1. Ta₃NbAl₁₂ in #229: DFT-r2SCAN reflectivity R(λ = 589 nm) 62.34 %, index of refraction n for 589 nm light 1.471, extinction coefficient κ (λ = 589 nm) 3.086, index of refraction n for 193 nm light 1.719, extinction coefficient κ (λ = 193 nm) 3.087